Simulation summary

| compound | space group | functional | interband contribution to ε_2 at 3 eV | interband contribution to ε_2 at 5 eV |
|---|---|---|---|---|
| Ti2NbRh | P4/mmm, #123 | DFT (r2SCAN) | 21 | 11 |